DFT results

According to DFT-LDA, MgMnSe2 in P-4m2 (-1% biaxial strain in the (001) plane) has a net spin moment of 1.25 μ_B/atom.